Simulation summary

r2SCAN+rVV10 gives Si$_6$O$_7$Cl$_{10}$ (space group P2$_1$/m, No. 11) an E(VB) − E(VB−1) of 0.00 eV.